DFT results

Within RPBE//rev-vdW-DF2, AlO* → Al* + O* on Ru(0001) is found to have an activation barrier from the adsorbed reactant of 0.39 eV.